{"formula": "orthorhombic TiVCSi", "sg": "Pmm2", "xc": "vdW-DF2", "density of states within about 0.4 eV of the Fermi level [states/eV per atom]": 0.655}
{"formula": "hexagonal Ta2NbMoSe8", "sg": "P-6m2", "xc": "r²SCAN+rVV10", "density of states within about 0.4 eV of the Fermi level [states/eV per atom]": 0.514}
{"formula": "tetragonal Y2Pt2Pd4B", "sg": "I4/mmm", "xc": "r²SCAN-L", "density of states within about 0.4 eV of the Fermi level [states/eV per atom]": 0.351}
{"formula": "hexagonal CaInGe", "sg": "P63/mmc", "case": "neutral point defect V_Ca (next to 6 Ge), 36-atom supercell", "xc": "HSE", "density of states within about 0.4 eV of the Fermi level [states/eV per atom]": 0.129}
{"formula": "orthorhombic La2Rh2Au", "sg": "Cmmm", "case": "neutral point defect V_La, 25-atom supercell", "xc": "r²SCAN", "density of states within about 0.4 eV of the Fermi level [states/eV per atom]": 0.517}
{"formula": "monoclinic BaIr2Ga5", "sg": "C2/m", "xc": "BLYP", "density of states within about 0.4 eV of the Fermi level [states/eV per atom]": 0.441}
{"formula": "tetragonal CaMg8Rh4", "sg": "I4/mmm", "case": "point defect Pd_Rh, 25% Pd-doped", "xc": "rev-vdW-DF2", "remark": "doubtful: the average over energy may be far from the value at the Fermi level itself, and can even change the other way", "density of states within about 0.4 eV of the Fermi level [states/eV per atom]": 0.478}
{"formula": "tetragonal Mg4PbP2As2", "sg": "P4/mmm", "xc": "r²SCAN", "density of states within about 0.4 eV of the Fermi level [states/eV per atom]": 0.480}
{"formula": "monoclinic Ti3Pt4Si4", "sg": "C2/m", "case": "neutral point defect Pt_i, 33-atom supercell", "xc": "r²SCAN", "density of states within about 0.4 eV of the Fermi level [states/eV per atom]": 0.541}
{"formula": "trigonal Fe2Co5Ni3", "sg": "P3m1", "xc": "HSE", "density of states within about 0.4 eV of the Fermi level [states/eV per atom]": 0.385, "spin polarisation near the Fermi level [%]": -48.11, "largest spin moment on one atom [μB]": 3.038}
{"formula": "rhombohedral MgSc4PdCu2", "sg": "R-3m", "case": "point defect Ni_Pd, 1 out of 4", "xc": "HSE", "density of states within about 0.4 eV of the Fermi level [states/eV per atom]": 0.600}
{"formula": "trigonal CaIn2Ge2", "sg": "P-3m1", "case": "point defect La_Ca, 1 out of 6", "xc": "TM", "density of states within about 0.4 eV of the Fermi level [states/eV per atom]": 0.218}
{"formula": "RhPdGa", "sg": "I4mm", "case": "Au substituting for Pd, 1 in 9", "xc": "r²SCAN+rVV10", "density of states within about 0.4 eV of the Fermi level [states/eV per atom]": 0.578}
{"formula": "monoclinic WAl4", "sg": "Cm", "case": "point defect In_W (11-fold site), 1 out of 9", "xc": "HSE", "density of states within about 0.4 eV of the Fermi level [states/eV per atom]": 0.188}
{"formula": "Sr3Ag8Sn", "sg": "Cm", "case": "neutral Ag vacancy (site 1 of 4), 36-atom cell", "xc": "GGA-PBEsol", "density of states within about 0.4 eV of the Fermi level [states/eV per atom]": 0.414}
{"formula": "orthorhombic Y2Ni4AlSi3", "sg": "C222", "case": "point defect Bi_Si (4-fold site), 1 out of 9", "xc": "r²SCAN", "density of states within about 0.4 eV of the Fermi level [states/eV per atom]": 0.551}